Computed values

With MACE-MPA-0+D3(BJ) (machine-learned potential), we obtain for BrCl14P3 in I4/m a mean atomic volume of 27.0 Å^3/atom. Calculations on Cl6InTl in R-3 with DFT-LDA yield a single-crystal elastic constant C33 of 59.98 GPa, a single-crystal elastic constant C44 of 21.65 GPa, a ν_H of 0.330, a polycrystalline longitudinal sound velocity of 3.780 km/s, a transverse wave speed c_T in a polycrystalline solid of 1.904 km/s and a θ_D from the mean sound velocity of 222.9 K.